r2SCAN+rVV10 predicts that p-toluidine adsorbed on methylated amorphous SiO2 (a model of SiOCH), with 2.8 Si-CH3 and 1.4 OH per nm² (1.45 nm² cell) (remark: one patch of a glass that a learned potential made; the slab may have a lower form) has a shortest adsorbate–surface N–H distance (N of the adsorbate, H of the surface) of 1.91 Å, a shortest adsorbate–surface H–O distance (H of the adsorbate, O of the surface) of 2.29 Å and a net Bader charge on the adsorbed molecule of 0.06 e.

r2SCAN+rVV10 predicts that bis(diethylamino)silane adsorbed on amorphous Si3N4, surface groups: 4.3 NH2/nm² + 4.3 NH/nm² (simulation cell cross-section 2.33 nm²) (remark: one patch of a glass that a learned potential made; the slab has a lower form) has a shortest adsorbate–surface N–H distance (N of the adsorbate, H of the surface) of 2.17 Å and a net Bader charge on the adsorbed molecule of 0.00 e.